Computed values

Calculations on BiCu (space group R-3m, No. 166) (at the lattice parameters of CuIn) with r2SCAN yield a D(E) averaged from about 0.2 eV below to about 0.2 eV above EF of 0.313 states/eV per atom and a mean carrier speed at the Fermi energy of 13.71 10⁵ m/s. With PBE, we obtain for Cr4FeMgO8 (space group Imm2, No. 44) a formation energy per atom of -1.98 eV atom⁻¹. Calculations on orthorhombic calcium chloride (space group Pnnm, No. 58) (-1% (100) biaxial strain) with PBEsol yield a cell parameter a of 6.338 Å, a lattice parameter b of 6.338 Å, a lattice parameter c of 4.084 Å, a density ρ of 2.247 g cm⁻³, a ⟨dNN⟩ of 2.707 Å and a shortest Cl–neighbor distance in the first coordination shell of 2.707 Å. Experiment gives CaCl2 (Pnnm) a = 6.24, c = 4.2 Å (on the paper's own axes). Experiment gives unstrained CaCl2 (Pnnm) a density of 2.2 g/cm³ (given as relative density). With LDA, we obtain for alpha-PbO2-type SnO2 (space group Pbcn) an electron band mass of 0.16 m_0. In the lab, SnO2 (P42/mnm) shows an electron mass of 0.3 m_e (density-of-states). With Tersoff (force field), we obtain for SiGe3 (space group P-4m2) (-3% biaxial strain in the (001) plane, other dimensions held) an E_strained − E_unstrained of 25.32 meV atom⁻¹ and a direction-averaged in-plane stress σip (positive for tension) of -6.569 GPa. With HSE06@PBE, we obtain for Al3PAs2 (space group Cmc21) a calculated direct band gap of 2.724 eV. Calculations on CoGePtSi (space group Pm, No. 6) with SevenNet-l3i5 (machine-learned potential) (remark: without LO-TO splitting) yield a top zone-centre optical mode of 351 cm-1. Calculations on AlFeLa2O6 (space group I4/m, No. 87) (-1.5% (110) biaxial strain) with PBE (remark: doubtful: the cells may be in different spin or electronic states, so their differences needn't come from the stated change) yield a D(E) averaged from about 0.2 eV below to about 0.2 eV above EF of 0.513 states/eV per atom, a spin polarization near the Fermi level of -100 %, a largest local spin magnetic moment μ_spin of 0.881 Bohr magnetons, an E_strained − E_unstrained of -24.04 meV atom⁻¹ and a direction-averaged in-plane stress σip (positive for tension) of -2.683 GPa. With PBE, we obtain for ordered ZnSn0.5Ge0.5O3 (space group R3, No. 146) an electron band mass of 0.18 m_0. With EAM (force field), we obtain for CoFe6Ni (space group Amm2, No. 38) (-0.5% (001) biaxial strain) an E_strained − E_unstrained of 0.603 meV atom⁻¹ and a direction-averaged in-plane stress σip (positive for tension) of -1.683 GPa. Calculations on ordered Ge0.75Sn0.25 (space group P21/m, No. 11) (+1.6% (001) biaxial strain) with GFN1-xTB (tight binding) yield an atomic volume of 26.5 Å3/atom. With PBE, we obtain for LiMg14Ti (space group Amm2) a net magnetization of 0.04 Bohr magnetons per atom. Calculations on Ba2O6SnTi (space group P4/mmm, No. 123) with PBEsol yield a lowest zone-centre optic mode frequency (negative when imaginary) of -234.0 cm-1, an ε∞ (isotropic average) of 5.488, a static refractive index n(0) averaged over directions of 2.343 and an optical anisotropy Δn (ne − no) of -0.031. Calculations on ordered ZnSe0.5Te0.5 (space group P3m1, No. 156) with SCAN yield a formation energy per atom of -0.60 eV atom⁻¹. Calculations on ordered PbS0.5Se0.5 (space group P4/nmm, No. 129) with r2SCAN (remark: doubtful: it includes the strain energy of another functional's geometry) yield a formation energy per atom of -0.67 eV atom⁻¹. With vdW-DF-cx, we obtain for ZrMo3Te8 (space group Pm) a D(E) averaged from about 0.4 eV below to about 0.4 eV above EF of 0.531 states/eV per atom.